transition-state theory on rev-vdW-DF2//r2SCAN+rVV10 (no better than guessing on published processes) run on adsorbate-free TiN(100) paired with non-crystalline SiO₂ bearing 4.1 OH per square nanometre, initial uptake of TiCl4 after the inhibitor acetic acid (100 Pa; a layer with a one-molecule gap in each cell wherever it stays), 10 Pa precursor partial pressure (remark: this method missed its lab check on sticking probabilities; first steps on ideal surfaces, not a film's selectivity; one patch of a glass that a learned potential made; the limits are for a further step that takes 1 s or no time; the slab has a lower form; this approach missed its lab check on selectivity; uptake on TiN(100) is rough) finished: lower limit of log10 of the uptake rate on TiN(100) over that on SiO₂ at 150 °C = -0.9, upper limit of lg(R_TiN(100)/R_SiO₂) at T = 150 °C = 6.3